Calculated properties

r²SCAN predicts that Zr substituting for Ni at the Σ5 (310)[001] symmetric tilt grain boundary in CsCl-type NiAl (one Zr atom per 0.52 nm² of boundary, pulled along its normal at 0 K with the lateral lattice held, 112-site bicrystal 5.7 Å across at its narrowest with boundaries 13 Å apart) (remark: not checked against measurements) has a gain in theoretical tensile strength over the clean boundary (negative if weakened) of -13.3 %.

RPBE gives Bi substituting for Cu at the Σ9 (221)[1-10] symmetric tilt grain boundary in fcc Cu (one Bi atom per 0.39 nm² of boundary, pulled along its normal at 0 K with the lateral lattice held, 80-site bicrystal 5.1 Å across at its narrowest with boundaries 12 Å apart) (remark: not checked against measurements; the boundary with Bi gave way in part first, so it may depend much on the loading steps) a gain in theoretical tensile strength over the clean boundary (negative if weakened) of -30.1 %.

GGA-PBEsol gives Cd substituting for Al at the Σ7 (321)[-111] symmetric tilt grain boundary in fcc Al (one Cd atom per 0.30 nm² of boundary, pulled along its normal at 0 K with the lateral lattice held, 52-site bicrystal 4.9 Å across at its narrowest with boundaries 14 Å apart) (remark: not checked against measurements) a gain in theoretical tensile strength over the clean boundary (negative if weakened) of -16.8 %.